BaPd2S4 [P21/m], +1.6% biaxial strain in the (001) plane by GW (G₀W₀@PBE) -> calculated direct gap Eg,dir 1.815 eV
Li2SnF6 [P-31m] by HSE06 hybrid DFT -> calculated direct gap Eg,dir 7.787 eV
Cu2 Na1 S4 Sb1 [I-42m], lattice parameters set to AgCu2SbS4 values by N12 -> calculated direct gap Eg,dir 0.640 eV
Br6 Ca1 Ge1 [Fm-3m], lattice parameters set to SrGeBr6 values by HSE12 -> calculated direct gap Eg,dir 1.242 eV